DFT results

With r²SCAN, we obtain for NdZn5 in P6/mmm, hexagonal a formation energy of -0.35 eV/atom.

Calculations on HoIrGe in Pnma, orthorhombic with r²SCAN (remark: metallic, and in good metals electrons carry most of the heat) yield a bulk over shear modulus of 2.08, a longitudinal sound speed of 4.36 km/s, a transverse sound speed of 2.36 km/s, a mean sound speed of 2.63 km/s, a Debye temperature of 297 K and a minimum lattice thermal conductivity of 0.73 W/(m K).

Calculations on FeIr4CuGa2 in P4/mmm, tetragonal with r²SCAN yield a mean interband ε2 from 800 to 2500 nm of 20.

With r²SCAN, we obtain for BiPO4 in Pmn2_1, orthorhombic a computed least direct gap with spin-orbit coupling of 3.09 eV.

With r2SCAN+rVV10, we obtain for rhombohedral AgSbTe2 a field gradient Vzz (Ag) of 0.42 ×10²¹ V/m², a field gradient's asymmetry (Ag) of 0.00, a field gradient Vzz (Sb) of -0.15 ×10²¹ V/m², a field gradient's asymmetry (Sb) of 0.00, a quadrupole coupling size (Sb) of 1.99 MHz and a highest NQR line (Sb) of 0.598 MHz.

Calculations on Ca3MgSe4 in P4/mmm with r2SCAN+rVV10 yield a mean Bader basin volume (Ca) of 13.4 Å³, a mean Bader basin volume (Mg) of 6.8 Å³ and a mean Bader basin volume (Se) of 37.3 Å³.

With r²SCAN, we obtain for AgBi5Nb4O18 in Cm a formation energy of -2.09 eV/atom.

With r²SCAN, we obtain for V5Mo2Ir in I4/mmm, tetragonal a wavelength (dip in reflectance) of 480 nm and a reflectance (dip in reflectance) of 55 %.

Calculations on MnTa3Te8 in R3m with r2SCAN+rVV10 yield a nearest neighbours (Mn–Te) of 2.68 Å and a nearest neighbours (Ta–Te) of 2.80 Å.

Calculations on CuInHfTe3 in P2_1/m, monoclinic with r2SCAN+rVV10 yield an electron effective mass of 0.50 m_e.

Calculations on Ba2CrPaS6 in P21/c with r²SCAN yield a largest spin moment within a sphere of 2.68 μB, a mean spin splitting in the top 1 eV of filled states of 0.017 eV, a mean spin splitting in the bottom 1 eV of empty states of 0.008 eV and a best other order less best altermagnet of -0.4 meV per magnetic atom.

Calculations on NaAgNpCl6 in P-31c, trigonal with r2SCAN+U yield a formation energy of -1.77 eV/atom.

Calculations on Mn3OF5 in P1, triclinic with r2SCAN+U yield a mean Bader charge (Mn) of 1.75 e, a mean Bader charge (O) of -1.19 e and a mean Bader charge (F) of -0.81 e.

Calculations on C3H10Cu2N14 in P-1 with r2SCAN+rVV10 yield a shear modulus of 7.1 GPa, a Young's modulus of 18.7 GPa, a Poisson ratio of 0.32, a density of 2.12 g/cm³, a hydrostatic bulk modulus of 17.6 GPa and a universal anisotropy index of 0.61.

With HSE, we obtain for Cu2Cr3TaS8 in Pm a computed band gap of 0.00 eV.

Calculations on Ta2MoAu in P4/mmm, tetragonal with r²SCAN yield a formation energy of -0.11 eV/atom.

Calculations on YTa2B6 in P6/mmm, hexagonal with r²SCAN yield a colour CIELAB (L*) of 75, a colour CIELAB (a*) of 1, a colour CIELAB (b*) of 1 and a colour CIELAB (C*) of 2.

Calculations on MnTiS4 in P2/m, monoclinic with r2SCAN+rVV10 yield a mean Bader basin volume (Mn) of 9.0 Å³, a mean Bader basin volume (Ti) of 8.6 Å³ and a mean Bader basin volume (S) of 23.7 Å³.

Calculations on C6H10N2Na2O10S2Zn in P2_1/c, monoclinic with r2SCAN+rVV10 yield a mean Bader basin volume (S) of 5.0 Å³.

Calculations on IrPdZnIn in F-43m, cubic with r²SCAN yield a unscreened plasma energy of free electrons of 6.30 eV, a lowest plasmon of 13.60 eV, a plasmonic quality −ε1/ε2 at 633 nm of 0.24, a sunlight absorbed by an opaque piece of 36 %, a daylight through a 10 nm film of 32 % and a mean interband ε2 from 800 to 2500 nm of 22.

Calculations on Au5Ge2Bi2 in C2/m, monoclinic with r²SCAN yield a formation energy of 0.11 eV/atom.

Calculations on Suzuki-type Na6MnCl8 with r2SCAN+U yield a mean field temperature of 0.62 K, a Curie Weiss temperature of -1.9 K, a magnon bandwidth of 0.13 meV and a fastest magnon speed of 0.11 km/s.

Calculations on Y2TiZnAs2O2 in P-4m2, tetragonal with r²SCAN yield a plasma frequency of 2.48 eV, a rms Fermi velocity of 3.27 ×10⁵ m/s, a resistivity times mean free path of 27.5 ×10⁻¹⁶ Ω m², a lowest plasma frequency of 0.60 eV, a highest plasma frequency of 3.00 eV and a resistivity times mean free path along best axis of 18.8 ×10⁻¹⁶ Ω m².

With r2SCAN+rVV10, we obtain for TlPrTe2 in R-3m, rhombohedral a mean Bader charge (Tl) of 0.50 e, a mean Bader charge (Pr) of 1.75 e and a mean Bader charge (Te) of -1.12 e.